Computed values

## Ag3Rb3P2 in R-3m
r²SCAN+rVV10 results
shear modulus: 12 GPa
elastic modulus: 31 GPa

## CS14 in R-3m
HSE06+D3 results
magnetic moment per atom: 0.00 μ_B/atom

## Zn2GeS4 in I-4, bands: hse06, direction: fastest, kelvin: 300, field: 100, length: 50
ensemble Monte Carlo (on r²SCAN's valleys corrected by HSE06) results
MC-simulated electron mobility μn along the applied field: 280 cm2/V·s

## InSbSe in P-3m1
r²SCAN+rVV10 with the gap of HSE06, with independent particles results
extinction coefficient κ of the film at a wavelength of 193 nm: 2.19
thin-film refractive index (n) at λ = 193 nm: 1.23

## Ni2MgNd2 in P4/mbm
phonons alone in r²SCAN, at 300 K results
mean free path of conduction electrons at room temperature with the r2SCAN meta-GGA: 3.8 nm

## Bi2OSe2 in P4/nmm
r²SCAN+rVV10 results
mean free path above which phonons carry half of the heat at room temperature (Boltzmann transport, r²SCAN): 5.3 nm
average lattice thermal conductivity κL at room temperature without isotope scattering (Boltzmann transport equation, r2SCAN): 1.85 W/m·K
four-phonon contribution to the total scattering rate of heat-carrying phonons at room temperature (BTE, r2SCAN): 15.0 %
phonon thermal conductivity κph in the direction where it is highest, from the Boltzmann equation with r2SCAN at room temperature: 2.56 W/m·K

## InBe2SbN4 in Pmn21, (010) slab
DFT (r2SCAN) results
IP: 6.36 eV

## InSiO3 in P-31m, (0001) slab
DFT (r2SCAN) results
γ_surf: 1.28 J m⁻²

## RuLaSi3 in I4mm
isotropic Eliashberg theory in PBEsol results
Tc (isotropic Migdal–Eliashberg): 0.5 K

## Mg2AsN3 in Cmc21
HSE06 with spin-orbit coupling results
Rashba character of the spin texture around the conduction band minimum in HSE06: 0.00 %

## Ga4In2O9 in P-3c1
an optimally tuned hybrid (PBE-based) results
tuned short-range Fock exchange fraction α: 24.4 %
spatial spread of the Wannier orbital on which the hybrid functional is tuned: 1.32 Å²

## ordered Mg0.4Cd0.2Zn0.4Te in I-4m2
HSE06 with spin-orbit coupling results
theoretical energy gap: 2.04 eV

## Sn4La10O3 in I4/mmm
DFT (r2SCAN) results
formation energy per atom: -1.59 eV per atom

## yttrium nickelate in Pnma
DFT (r2SCAN) results
volume per atom: 10.5 Å^3/atom

## LSO in P21/c, (10-1) slab
DFT (r2SCAN) results
γ_surf: 0.95 J m⁻²

## Na2AuZn in C2/m
r²SCAN, intrinsic part, bands filled at 300 K results
r2SCAN spin Hall conductivity with spin polarization parallel to the spin current: 106 ħ/e S/cm
r2SCAN SHC: 50 ħ/e S/cm

## MoZrN2 in P63/mmc, temperature: 300
Boltzmann equation in the hybrid HSE06 results
phonon ⟨Γ/ω⟩ at room temperature (HSE06, BTE): 0.43 %
relative coherence contribution to the lattice thermal conductivity at room temperature (BTE, HSE06): 0.32 %

## InTl2La in P4/mmm
r²SCAN, with independent particles results
extinction coefficient κ of the film at a wavelength of 248 nm: 2.41
thin-film refractive index (n) at λ = 248 nm: 1.23

## Ga3Ca3Li in C2/m, (20-1) slab
DFT (r2SCAN) results
γ_surf: 0.64 J m⁻²

## AlW in P4/nmm
the Boltzmann equation for a metal (on r²SCAN's electron-phonon coupling, with PBEsol's spin-orbit correction) results
electronic mean free path ℓ at room temperature from r²SCAN, with any spin–orbit coupling correction included: 8.4 nm
phonon-limited electrical resistivity at room temperature (r2SCAN, including any spin-orbit correction): 18.15 μΩ·cm
electrical resistivity of a square nanowire 8 nm wide at room temperature (r2SCAN, with any SOC correction): 30.3 μΩ·cm
Drude relaxation time at room temperature (r2SCAN, with any spin-orbit correction): 14.0 fs
maximum-to-minimum directional resistivity ratio from r2SCAN with any spin-orbit coupling correction: 2.83
lowest principal value of ρe-ph at room temperature from r2SCAN with any correction for spin-orbit interaction: 14.24 μΩ·cm

## strontium disulfide in I4/mcm
DFT (r2SCAN) results
magnetic moment per atom: 0.00 μ_B/atom

## Mg3TeSe2 in Cc
DFT (r2SCAN) results
BTE-calculated LTC along the a axis at room temperature using r2SCAN: 10.97 W/m·K
lattice thermal conductivity along the b axis at room temperature (BTE, r2SCAN): 9.49 W/m·K
lattice contribution to the c-axis thermal conductivity at room temperature from Boltzmann transport theory at the r2SCAN level: 11.24 W/m·K
mean free path above which phonons carry half of the heat at room temperature (Boltzmann transport, r²SCAN): 125.7 nm
average lattice thermal conductivity κL at room temperature without isotope scattering (Boltzmann transport equation, r2SCAN): 11.07 W/m·K
four-phonon contribution to the total scattering rate of heat-carrying phonons at room temperature (BTE, r2SCAN): 12.9 %

## VP2O6 in C2/c
r²SCAN+U results
formation energy per atom: -2.44 eV per atom

## HP-SnPdLa
DFT (r2SCAN) results
intermediate principal plasma energy normalized to the largest: 0.60
flat-surface solar absorptance: 46 %
luminous transmittance in daylight (10 nm film): 24 %
plasmonic quality factor −ε1/ε2 at 800 nm: 0.00
reflectance at 800 nm: 57 %
reflectivity difference ΔR between polarisations at λ = 800 nm: 5 points

## TaZnGa2 in P4/mmm
DFT (r2SCAN) results
B0: 139 GPa

## wurtz-stannite HgCu2SiS4, (230) slab
DFT (r2SCAN) results
remark: perhaps lowered by a distortion
γ_surf: 0.31 J m⁻²

## Zr6MnBi2 in P-62m
DFT (r2SCAN) results
width of the hyperbolic energy window: 0.00 eV
chroma √(a*² + b*²): 6
lightness index L*: 77
colour coordinate a*: 1
b* color value (+ yellow, − blue): 6
minimum principal-axis plasma energy ħω_p,min: 1.03 eV

## Sr2VCl6 in P21/c
DFT (r2SCAN) results
formation energy per atom: -2.47 eV per atom

## Zr3N in P6322, (20-21) surface
DFT (r2SCAN) results
γ_surf: 2.08 J m⁻²

## CdHf in P4/nmm
DFT (r2SCAN) results
B0: 88 GPa

## Ti5Ca3O12 in R-3c
r²SCAN+U results
remark: the magnetic order is undecided
magnetic moment per atom: 0.00 μ_B/atom

## Fe2TiGa in Fm-3m, double counting: fixed, kelvin: 600
r²SCAN+DMFT at 600 K with a fixed double counting, paramagnetic results
charge gap of the paramagnetic DMFT solution: 0.0 eV